DFT results

formula & symmetry & system & theory & remark & result \\
\hline
adlayer of tmeda on Co(0001) & - & 0.85 nm² cell, tmeda: tetramethylethylenediamine & rev-vdW-DF2 & - & Φ at 1.2 adsorbates per nm² 3.25 eV; mean atoms-in-molecules (Bader) net charge per adsorbate at 1.2 per square nanometre 0.01 e; Φ at 2.4 adsorbates per nm² 3.20 eV; mean atoms-in-molecules (Bader) net charge per adsorbate at 2.4 per square nanometre -0.02 e \\
the reaction MoCp2* → Mo(Cp)* + (Cp)* on Mo(110) & - & - & r²SCAN+rVV10//rev-vdW-DF2 & the same calculation in rev-vdW-DF2 missed its lab check & activation barrier relative to the adsorbed reactant 0.48 eV \\
a-InGaZnO (In:Ga:Zn = 2:1:1) & - & O atom (bonded to 2 In, 1 Ga and 1 Zn; 3.29 Å from the defect) at interstitial H (charge +1; as a hydroxyl; nearest metals Zn at 2.4 Å, Ga at 2.5 Å, In at 2.7 Å, Zn at 2.8 Å and Ga at 3.1 Å) & LAK on r²SCAN geometries & such values missed their lab check; a learned potential made the glass & ¹⁷O NMR quadrupolar coupling parameter C_Q 2.33 MHz \\
amorphous SiO2 with 4.1 OH/nm² & - & reaction O-H* + Mo(cht)(CO)3 → O-Mo(CO)3(cht·H)* (Mo(cht)(CO)3 = tricarbonyl(cycloheptatriene)molybdenum) at a full inhibitor layer of butylphosphonic acid (bound by BuPO3H2 + OH* → PC4H10O3* + H2O; 3.4 per nm²), less one molecule per cell,, 1.45 nm² surface unit cell, gas-phase pressure of 10 Pa & transition-state theory on ωB97M-V//r²SCAN+rVV10 & not checked against measurements; one patch of a glass that a learned potential made; the product can fall back, so it assumes a further step that takes 1 s; the slab has a lower form; with estimated vibrations & log10 of the net rate per site in s⁻¹ at 150 °C, ignoring competing reactions -19.2; log10 of the net rate per site in s⁻¹ at 250 °C, ignoring competing reactions -18.2; log10 of the net rate per site in s⁻¹ at 350 °C, ignoring competing reactions -17.6 \\
gas-phase dissociative electron attachment e⁻ + nBuOH → CH2CH2OH⁻ + C2H5 & - & parent molecule: 1-butanol & B2GP-PLYP-D3(BJ)//ωB97X-D3(BJ) & not checked against measurements & minimum energy thermochemically required for the reaction at 0 K 3.06 eV \\
CuAu-ordered GaAlAs2 & P-4m2 & interstitial Cu, an ordered alloy, in the growth that favours it most, with chemical potentials relative to the elements of 0 eV for Cu & r²SCAN with HSE06 band edges & a lower state may be missing; not checked against measurements & formation energy E_f of the defect with charge +1 for a Fermi level at the top of the valence band 0.60 eV; formation energy E_f of the defect with charge 0 for a Fermi level at the top of the valence band 2.34 eV; formation energy E_f of the defect with charge -1 for a Fermi level at the top of the valence band 4.24 eV; formation energy with the Fermi level at midgap 1.52 eV \\
clean GaAs(110) & - & Cl atom (in ClH2Si; bonded to Si) of reacted SiH2Cl2 (split into ClH2Si (on As) and Cl (on Ga)), surface concentration Γ = 0.74 nm⁻² & HSE06 ΔSCF on r²SCAN+rVV10 geometries & not checked against measurements; other products may be lower & Cl 2p3/2 binding energy shift relative to Cl bonded to Si in gas-phase SiH2Cl2 -1.62 eV \\
amorphous HfO2 with 6.7 OH per nm² & - & reaction [C4H10O3P]H* + HfCl4 → [C4H10O3P]HfCl3* + HCl at a full inhibitor layer of butylphosphonic acid (bound by BuPO3H2 + OH* → PC4H10O3* + H2O; 3.3 per nm²), 1.19 nm² cell, gas at 10 Pa & transition-state theory on r²SCAN+rVV10 & not checked against measurements; an unconfirmed saddle; one patch of a glass that a learned potential made; with estimated vibrations & Arrhenius activation energy of the reaction from the adsorbed state at 250 °C 0.52 eV; log10(ν / s⁻¹) of the reaction out of the adsorbed state at 250 °C 13.1; log k (base 10, k in s⁻¹) for the surface reaction from the adsorbed state at 250 °C 8.1; log10 of the rate constant of the reverse reaction in s⁻¹ at 250 °C 11.7; log10 of the reactive sticking probability at 250 °C 0.0 \\
silicon & - & Pt_{Si}–N_{Si} center, charge 0, spin 1/2, about C1 symmetry, nucleus: Pt with 3 Si at 2.33 to 2.37 Å and 1 N at 2.48 Å, part of the defect and with the most spin & r²SCAN on HSE06 geometries & this charge is never the stable one & N↑ − N↓ in the atom's Voronoi cell 0.239 electrons \\
gaseous Hacac & - & name: acetylacetone (enol) & ωB97M-V//ωB97X-D3(BJ) & - & vertical IE 9.05 eV; IP_ad 8.68 eV \\
extra Mg atom in PSG with P:Si = 1:8 & - & charge: 0, configurational average over supercells & PBEsol on r²SCAN geometries & not checked against measurements; the glass is a bond-switching model; a lower path may be missing & energy barrier to migrate 10 Å from the most stable site 2.59 eV \\
HfZrO4 & Pc & Cu on Hf's site, an ordered alloy, in its lowest form at each charge & DD-r²SCAN & the supercell may bias an open shell's anisotropy; not checked against measurements & rate of change of the formation energy with equibiaxial tensile strain in (001), charge -2, Fermi level at the top of the valence band 29 meV/%; strain sensitivity of the charged-state formation energy at the VBM, q = -2, uniaxial tensile stress along [100], signed per unit tensile strain 36 meV/% \\
amorphous In-Ga-Zn oxide (In:Ga:Zn = 4:2:3) & - & O atom (bonded to 3 In and 1 Zn; 3.19 Å from the defect) at an O vacancy holding two H (charge +2; as one H on metal and a hydroxyl; the missing O was bonded to 3 In; nearest metals In at 2.1 Å, In at 2.5 Å, Zn at 2.8 Å, In at 2.9 Å and Zn at 3.4 Å) & r2SCAN meta-GGA & such values missed their lab check; a learned potential made the glass & ¹⁷O NMR quadrupolar coupling parameter C_Q -1.16 MHz; EFG asymmetry parameter η 0.46 \\
Si-substituted InAs (F-43m, As-site dopant fraction 6.25%, dopant concentration 1.1×10²¹ cm⁻³) & - & dopants: neutral and periodic, lattice: undoped r2SCAN+rVV10, site symmetry: -43m & r2SCAN meta-GGA & not checked against measurements & interatomic distance from Si averaged over its first nearest neighbors (1NN) 2.562 Å; Si displacement from the substitutional site 0.00 Å; mean undoped-host bond length at the substitution site 2.634 Å \\
fcc Cu(111) / D513 Pd2Al3(11-20) junction & - & sequence from the lowest layer up, 20:3 near-coincidence of surface cells, strains within 1.1%, 13° rotation between one crystal's close-packed rows and the next's & r2SCAN meta-GGA & an idealized interface & interlayer distance, lower Cu to upper Pd2Al3 2.20 Å; closest Cu–Al contact across the lower Cu/upper Pd2Al3 interface 2.40 Å; closest Cu–Pd contact across the lower Cu/upper Pd2Al3 interface 2.52 Å \\
pristine Ru(0001) & - & reaction C3H7ClSi* → C3H7* + ClSi* at a full inhibitor layer of trichloro(propyl)silane (bound by Si(nPr)Cl3 → SiC3H7Cl* + 2 Cl*; 1.3 per nm²), supercell area of 1.57 nm² & optB88-vdW//r²SCAN+rVV10 & r2SCAN+rVV10 missed its lab check on layers' densities and losses; a higher saddle may lie on the way; an unconfirmed saddle & Ea 0.77 eV \\